Computed values

| crystal | system | method | remark | ¹⁷O quadrupole coupling constant (C_Q) [MHz] | EFG tensor asymmetry |
|---|---|---|---|---|---|
| underdense amorphous InGaZnO4 of density 5.53 g/cm³ | O atom (neighbours Ga at 1.85 Å (which has 3 O), Zn at 1.94 Å (4 O), In at 2.12 Å (6 O); 2.89 Å from the defect) at an O vacancy (charge 0; the missing O was bonded to 1 In, 1 Ga and 1 Zn; nearest metals Ga at 1.6 Å, In at 1.8 Å, Zn at 1.9 Å, Zn at 3.1 Å and Zn at 3.1 Å) | HSE06 on r2SCAN geometries | such values missed their lab check; a learned potential made the glass; includes a lasting rearrangement of the glass; the sign means little, as η is near 1 | 4.46 | 0.90 |